Computed values

LiRh2Si2 (space group #127)
functional: r2SCAN+SOC
remark: The undoped crystal's own electrons and holes change the coefficient by 10 μV/K or more up to 10²¹ per cm³ at 300 K, up to 10²¹ at 600 K and up to 10²¹ at 900 K, and the second set's often at heavier doping and lower temperature too. Those values hang on the overlap, and on giving electrons and holes the same relaxation time. HSE06 gives these bands no gap
intrinsic Seebeck coefficient at room temperature: 4 μV K⁻¹
intrinsic Seebeck coefficient at 600 K: 5 μV K⁻¹
intrinsic Seebeck coefficient at 900 K: 6 μV K⁻¹

kesterite-type CZGSe
functional: HSE06+SOC
Seebeck coefficient Sa of the undoped material at 600 K: -550 μV K⁻¹
Seebeck coefficient Sa of the undoped material at 900 K: -335 μV K⁻¹
undoped c-axis Seebeck coefficient at 600 K: -503 μV K⁻¹
undoped c-axis Seebeck coefficient at 900 K: -250 μV K⁻¹